Calculated properties

At the GGA-PBEsol level, a (100)-oriented BiCuOTe surface [P4/nmm, No. 129] (4.0-Å-thick slab) shows a vacuum work function of 3.8 eV.